Simulation summary

compound, theory, result
Cu/Mo metal–metal heterointerface, r²SCAN, interface energy 1.02 J m⁻²; ideal work of separation 3.59 J m⁻²
Ag on InGaAs2(001), r²SCAN, interfacial energy γ 0.794 J m⁻²
Pt2Si on Ge(001), r²SCAN, interfacial energy γ 0.573 J m⁻²
Gd on CdSe(0001), r²SCAN, interfacial energy γ -3.01 J m⁻²
Cr on Ge(110), r²SCAN, interfacial energy γ 1.45 J m⁻²
Ir2Si on Ge(001), r²SCAN, interfacial energy γ 0.576 J m⁻²
RhSi on BeTe(110), r²SCAN, interfacial energy γ 1.51 J m⁻²